First-principles data

When zinc at the tin position in CaPd2Sn (P63/mmc, hexagonal) (site fraction 1/8) is calculated with HSE06, the density of states within about 0.4 eV of the Fermi level is 0.385 states/eV per atom.

We ran HSE06 on NbPd5 (C2/m, monoclinic) and found that its density of states within about 0.4 eV of the Fermi level is 0.571 states/eV per atom.

When TiAgIn (C2/m, monoclinic) is calculated with PBEsol (remark: without LO-TO splitting), the top optical phonon is 237 cm⁻¹.

When Sn substituting for Ga (site 3 of 4) in InGa4P4As (Cm) (1 in 12) is calculated with r²SCAN, the lattice constant a is 13.13 Å, the lattice constant b is 3.998 Å, the lattice constant c is 9.712 Å, the mean distance from the doped site to its 4 nearest neighbours is 2.563 Å and the change in volume per atom is 2.292 %.

We ran rVV10 on CaSn2Br6 (C2/m, monoclinic) and found that its energy of formation is -1.5 eV per atom.

When bismuth at the tin position (site 2 of 2) in Sn3Te4 (R-3m, rhombohedral) (site fraction 1/12) is calculated with r²SCAN, the density of states within about 0.4 eV of the Fermi level is 0.459 states/eV per atom.

We ran HISS on the (110) Mg2C surface (Fm-3m, cubic) (15.3 Å thick layer) and found that its electron affinity is 2.8 eV.

We ran HISS on a two-dimensional structure of In2ZrI6 (R-3, rhombohedral) (4 monolayers) and found that its calculated smallest direct gap is 2.233 eV.

We ran PET-OMat-S (machine-learned potential) on the (10-10) Nb4V2Mo3 surface (P-3m1, trigonal) (3.9 Å thick layer) and found that its surface energy is 2.5 J/m².

When a neutral niobium-site vacancy (site 1 of 3) in Ta2Nb5 (I4/mmm, tetragonal) (35-atom supercell, Nb-rich conditions) is calculated with PET-OMAD-S (machine-learned potential), the defect formation energy is 2.7 eV.

When a two-dimensional structure of ZrSe2Cl2 (C2/m, monoclinic) (2 monolayers) is calculated with HSE06+D3, the cleavage energy is 0.2 J/m².

We ran r²SCAN on the (110) Ca3Mg2Ag surface (P4/mmm, tetragonal) (5.2 Å thick layer) and found that its work function is 2.8 eV.

We ran r²SCAN on a neutral Sc interstitial in Sc10Ga3Bi3 (P-62m) (32-atom cell) and found that its largest shift of a host atom is 0.617 Å.

When chlorine at the phosphorus position in V3P (Pm-3n, cubic) (site fraction 1/8) is calculated with GAM, the density of states within about 0.4 eV of the Fermi level is 0.643 states/eV per atom.

When the (11-20) InAuSb2 surface (P3m1, trigonal) (6.4 Å thick layer) is calculated with PBEsol, the ionization potential is 4.7 eV.

We ran r²SCAN on indium at the scandium position in ScZrTe (P4/nmm, tetragonal) (site fraction 1/8) and found that its lattice constant a is 4.189 Å, its lattice constant c is 7.985 Å, its mean distance from the doped site to its 5 nearest neighbours is 3.141 Å and its change in volume per atom is 2.587 %.

We ran WC on the (010) In4AlP2Sb3 surface (Imm2, orthorhombic) (8.8 Å thick layer) and found that its electron affinity is 4.0 eV.

We ran r²SCAN on In3GaSc2P6 (C222, orthorhombic) and found that its hole mass (harmonic mean over directions) is 0.611 m_e and its median energy of the optical transitions is 3.991 eV.

We ran HSE06 on the (001) surface of MnGa12 (Im-3) (11.2 Å film) and found that its net moment is 0.2 μB per atom.

When the (110) Bi3InTe6 surface (Cmc21, orthorhombic) (9.6 Å thick layer) is calculated with r²SCAN, the electron affinity is 4.6 eV.

When a slab cut parallel to the (0001) plane of CrPd3Cu3 (thickness ≈ 11 Å, indices referred to the ordered cell, Mn substituted for the outermost Cr) is calculated with HSE06 (remark: doubtful: the cells may be in different spin or electronic states, so their differences needn't come from the stated change), the work function is 4.7 eV.

When the (101) YB4 surface (P4/mbm, tetragonal) (6.9 Å thick layer) is calculated with r²SCAN, the mean distance to the nearest neighbour is 1.857 Å, the distance between the film's outermost nuclei is 6.303 Å and the shortest distance between two atoms is 1.537 Å.

We ran PBEsol on bismuth at the germanium position (site 1 of 2) in Pd2Ge (P31m, trigonal) (site fraction 1/9) (remark: doubtful: it relaxed to a cell whose proportions differ from the given one's by over 8%) and found that its substitution energy is 1.9 eV.

When palladium at the indium position in CdIn2O4 (I41/amd, tetragonal) (site fraction 1/8) is calculated with HSE06, the calculated widest gap near the Fermi level is 2.138 eV and the calculated gap between filled and empty levels is 0.000 eV.

We ran PBEsol on YScAl2N4 (R3m, rhombohedral) (remark: without LO-TO splitting) and found that its top optical phonon is 704 cm⁻¹.

We ran PBEsol on Sc2Ti2Ge2N (I4/mmm) and found that its density of states within about 0.2 eV of the Fermi level is 0.749 states/eV per atom, its shear modulus (Hill average) is 69.52 GPa, its Young's modulus (Hill average) is 176.6 GPa, its elastic constant C11 is 257.7 GPa, its elastic constant C12 is 89.62 GPa and its elastic constant C13 is 53.58 GPa.

We ran HSE12 on the (10-10) RuCoCu surface (P-3m1, trigonal) (4.5 Å thick layer) and found that its largest spin moment on one atom is 2.330 μB.

We ran PBEsol on the (100) surface of NpAsS (P4/nmm) (3.8 Å film) and found that its density of states within about 0.2 eV of the Fermi level is 2.582 states/eV per atom, its spin polarisation near the Fermi level is 96.42 % and its largest spin moment on one atom is 3.321 μB.

When Pb2HgSnTe3Se (Pm, monoclinic) is calculated with HSE06 (remark: doubtful: it includes the strain energy of another functional's geometry), the energy of mixing from Pb2HgSnTe4 and Pb2HgSnSe4 in the P2/m structure is -25.33 meV/atom.

We ran MACE-MPA-0 (machine-learned potential) on VNi8 (I4/mmm, tetragonal) and found that its shear modulus (Hill average) is 94.10 GPa, its Young's modulus (Hill average) is 246.0 GPa, its elastic constant C11 is 360.7 GPa, its elastic constant C12 is 100.2 GPa, its elastic constant C13 is 176.8 GPa and its elastic constant C33 is 282.1 GPa.

We ran HSE06 on germanium at the gallium position (site 1 of 3) in Ca4MgGa3 (P4/mmm, tetragonal) (site fraction 1/12) and found that its substitution energy is -0.2 eV.

We ran PBEsol on Mn4CoCu7Al4 (P-43m, cubic) and found that its volume is 12 Å³ per atom.